{"compound": "cubic Fe (110) on a 4H SiC (10-10) substrate", "method": "r2SCAN+rVV10", "remark": "this method failed a lab check: work of separation", "work of separation [J/m²]": 3.86}
{"compound": "a-Al0.9Sc0.1O1.5 in contact with Ge", "method": "dielectric-dependent PBE0", "remark": "a learned potential made the glass; this method failed its lab check", "calculated insulator gap [eV]": 7.001}